{"compound": "tantalum nitride (10-10) [P-62m] on a hexagonal YCu5(0001) substrate", "method": "r2SCAN+rVV10", "work of interfacial separation [J/m^2]": 3.52, "shortest interfacial contact distance [Å]": 1.99, "contact potential difference Φ(TaN) − Φ(YCu5) [eV]": -0.28}